DFT results

## monoclinic HfO2 (P21/c), In on Hf's site next to N on O's site, charge +3, spin 1/2, on the O site with 3 Hf at a mean 2.08 Å, about C1 symmetry, nucleus: O with 1 N at 1.37 Å and 3 Hf at 2.24 to 2.38 Å, 1.37 Å from the atom with the most spin
r2SCAN on HSE06 geometries results
remark: in a test radical the isotropic part was over 25% off the all-electron value
a_iso(¹⁷O): -20.7 MHz
anisotropic ¹⁷O hyperfine coupling constant b (A∥ = a + 2b): -21.2 MHz

## monoclinic ZrO2 (P21/c), N on O's site next to Ta on Zr's site, charge +1, spin 1/2, on the O site with 3 Zr at a mean 2.09 Å, about C1 symmetry, nucleus: O with 3 Zr at 2.03 to 2.18 Å, 2.81 Å from the atom with the most spin
DD-PBE0 on HSE06 geometries results
remark: this charge is never the stable one
a_iso(¹⁷O): -8.85 MHz
anisotropic ¹⁷O hyperfine coupling constant b (A∥ = a + 2b): -5.02 MHz
e²qQ/h for ¹⁷O: -0.79 MHz
∫(ρ↑ − ρ↓) dV over the atom's Voronoi cell: 0.029 electrons

## HfZrO4 (Pc), Mn on Hf's site, polar orthorhombic phase, Hf and Zr in alternate (001) planes, charge -2, spin 5/2, about C1 symmetry, nucleus: O with 2 Zr at 2.11 to 2.19 Å, 1 Mn at 2.17 Å and 1 Hf at 2.18 Å, 2.17 Å from the atom with the most spin
DD-PBE0 on HSE06 geometries results
a_iso(¹⁷O): -6.24 MHz
anisotropic ¹⁷O hyperfine coupling constant b (A∥ = a + 2b): -1.00 MHz
e²qQ/h for ¹⁷O: -1.07 MHz
∫(ρ↑ − ρ↓) dV over the atom's Voronoi cell: 0.041 electrons

## alpha-aluminum(III) oxide (#167), defect pair of a substitutional Ca impurity at the Al site and a substitutional La impurity at the Al site, charge 0, spin 1/2, about C1 symmetry, nucleus: O with 4 Al at 1.85 to 1.99 Å, 2.58 Å from the atom with the most spin
DD-PBE0 on HSE06 geometries results
a_iso(¹⁷O): -2.82 MHz
anisotropic ¹⁷O hyperfine coupling constant b (A∥ = a + 2b): -3.44 MHz
e²qQ/h for ¹⁷O: 2.47 MHz
∫(ρ↑ − ρ↓) dV over the atom's Voronoi cell: 0.017 electrons